| formula | space group | case | theory | calculated band gap [eV] |
|---|---|---|---|---|
| RhCo2Pt | - | (100) film, about 7 Å thick, with Ni for the outermost Co | HISS | 0.00 |
| NiBiSe | - | (001) film, about 9 Å thick, with In for the outermost Bi | HISS | 0.00 |
| GaAl3P2Sb2 | Cm | - | DFT-HSE06 | 1.24 |
| Cu2Al | - | (001) film, about 11 Å thick | DFT-HSE06 | 0.00 |
| Y4ZnAl | - | (101) film, about 10 Å thick | WC | 0.00 |
| intermetallic NiIrCu₁₂ | P-1 | - | PBEsol+DMFT | 0.00 |
| intermetallic Pt₅Zn₂Al | Pbam | - | HISS | 0.00 |
| Ag₂TeS (100) surface | Cmc2₁ | 8.9 Å film | HSE12s | 1.61 |
| intermetallic YZn₂Ga₂ (100) surface | P4/nmm | 6.1 Å film | DFT-HSE06 | 0.00 |
| PdLaGeN (100) surface | P4/nmm | 7.9 Å film | DFT-PBEsol | 0.00 |
| Ir3Ni | Pmmm | (110) surface, 4.4 Å film | HSEsol | 0.00 |
| Sn₂S₃Se | P-1 | nanosheet, 1 layer | HSE06+D3 | 2.12 |